1. silicon carbide (SiC) (space group P6_3mc, no. 186), Cl_C at the Si core of the vacancy-type Frank partial, 4H polytype, Burgers vector 1/4[0001], line along ⟨11-20⟩, fault plane (0001), lowest core structure found, one defect per 12.3 Å of line: r²SCAN (remark: this method missed its lab check in Si) binding energy to the dislocation (positive = attractive) for a mid-gap Fermi level, charge state +1 at the core and +3 in the bulk 3.21 eV, defect–dislocation binding energy for q = +3, positive for attraction 1.81 eV, defect–dislocation binding energy for q = +1, positive for attraction 3.77 eV